DFT results

Q: What does r2SCAN+SOC give for a neutral S vacancy (next to 2 In and 2 Sc) in ScIn2S4 [Imma] (28-atom cell, from the pure elements)?
A: The energy of formation is 1.9 eV.

Task: estimate the N12 result for a W_Ti× center in C₆Ta₃Ti₂W [P1̄, no. 2] (24-atom simulation cell, with respect to the elemental phases) (remark: doubtful: it includes the strain energy of another functional's geometry).
Answer: energy of formation 1.9 eV

Q: What does DFT-PBEsol give for a V_S× center (site 4 of 8) in Hf₂S₈SnTi [P3m1, no. 156] (36-atom simulation cell, with respect to the elemental phases) (remark: doubtful: it includes the strain energy of another functional's geometry)?
A: The energy of formation is 1.5 eV.

Task: estimate the N12 result for a W_Ir× center in IrNb₆W [Amm2, no. 38] (32-atom simulation cell, with respect to the elemental phases) (remark: doubtful: it includes the strain energy of another functional's geometry).
Answer: energy of formation 1.4 eV

Q: What does r2SCAN+SOC give for a neutral V vacancy (site 2 of 4) in Hf3V8Mo [Cm] (36-atom cell, from the pure elements) (remark: doubtful: it includes the strain energy of another functional's geometry)?
A: The energy of formation is 2.4 eV.

Task: estimate the DFT-HSE06 result for a V_Ag× center in AgPt₅ [P4/mmm, no. 123] (24-atom simulation cell, Pt-rich chemical potentials) (remark: doubtful: it includes the strain energy of another functional's geometry).
Answer: energy of formation 1.5 eV

Q: What does DFT-HSE06 give for a V_In× center (site 2 of 3) in AlIn₇P₈ [Fmm2, no. 42] (32-atom simulation cell, with respect to the elemental phases) (remark: doubtful: it includes the strain energy of another functional's geometry)?
A: The energy of formation is 5.5 eV.

Task: estimate the MACE-MPA-0 (machine-learned potential) result for a Sc_Co× center in CoIn₅Sc [P4/mmm, no. 123] (28-atom simulation cell, with respect to the elemental phases).
Answer: energy of formation 0.6 eV